cubic Nb3 O8 W1 (Pm-3m), uniaxial strain ∥ [111]: +2.4% / vdW-DF-cx / electronic DOS in a window of about ±0.4 eV centered on the Fermi energy: 1.064 states/eV per atom / energy relative to the unstrained structure: 2.343 meV/atom / applied uniaxial stress (σ > 0 for tension): 3.839 GPa
orthorhombic As2 Hg1 (Pna2_1) / DFT-HSE06 / Debye temperature from elastic constants: 203.6 K